First-principles data

formula  symmetry  case  experiment  functional  calculated band gap [eV]
Al3RuNb2  -  thin film exposing the (10-10) face, thickness: approx. 13 Å, indexing: ordered cell  -  PBEsol  0.00
Ga4PtIr3  P4/mmm, tetragonal  -  -  PBEsol  0.00
SrCO3 (strontium carbonate)  R32, rhombohedral  -  -  RS-DDH  8.31
Ti3S  Cmcm  (010) surface, 9.2 Å film  bulk Ti3S (phase not stated): band gap = 0 eV (metallic, no gap)  r2SCAN  0.00